Calculated properties

When the aqueous cleavage of the Ge-Ge bond of Ge(GeH3)(OH)F-GeH3 (a cluster model of germanium) by HF (3 further explicit waters, etchant at 1 mol/L, associative path) is calculated with r2SCAN-D4/SMD//B3LYP-D4 (remark: this method missed its lab check), the G<sub>rel</sub> of the reactant complex (RC) at 25 °C, with the infinitely separated reactants set to zero is 16.3 kJ mol⁻¹, the Gibbs free energy of the first intermediate (adduct) relative to the separated reactants at 25 °C is 27.9 kJ mol⁻¹, the Gibbs free energy ΔG at 25 °C of the second transition state, in which the Ge–Ge bond breaks, referenced to infinitely separated reactants is 131.9 kJ mol⁻¹, the ΔG(IM2) relative to isolated reactants (bond cleaved, new group on central atom, T = 25 °C) is 120.4 kJ mol⁻¹ and the product-complex free energy at 25 °C, referenced to the free reactants is 5.0 kJ mol⁻¹. When an O atom (bonded to 4 In; 2.97 Å from the defect) at interstitial H (charge +1; as a hydroxyl; nearest metals Ga at 2.2 Å, In at 2.6 Å, In at 2.6 Å, In at 2.7 Å and In at 2.7 Å) in amorphous InGaO_x (In/Ga = 3/1) is calculated with HSE06 on r2SCAN geometries (remark: such values missed their lab check; a learned potential made the glass), the C_Q(¹⁷O) is 2.25 MHz. When an ordered monolayer of the phosphonic acid C11H25O4P (R-PO(OH)2 → RPO3H* + H*, R = 11-hydroxyundecyl, H* on a surface anion) on bare monoclinic ZrO2(-111) is calculated with rev-vdW-DF2 (remark: not checked against measurements; a small difference, which magnifies errors; at one density or more, a proton has passed between the heads, so the equation gives their average form; at one density or more, protons moved, so the layer isn't quite the equation's product), the incremental reaction energy per added molecule (2.25 → 4.51 nm⁻², negative if exothermic) is -2.8 eV. When an H atom (of a hydroxyl; nearest O at 0.976 and 1.93 Å; its O has Zn at 2.00 Å (which has 4 O), Zn at 2.08 Å (5 O), In at 2.30 Å (6 O)) at interstitial H (charge -1; as a hydroxyl; nearest metals Zn at 2.4 Å, Zn at 2.5 Å, In at 2.7 Å, In at 2.8 Å and In at 3.0 Å) in amorphous InZnO_x (In/Zn = 2/1) is calculated with r2SCAN meta-GGA (remark: such values missed their lab check, which had only other elements; a learned potential made the glass; metals trap two of the electrons, and in HSE06 such forms are almost never as stable as charge +1; includes a lasting rearrangement of the glass), the NQCC C_Q for ²H is 0.259 MHz and the electric-field-gradient (EFG) asymmetry η is 0.03.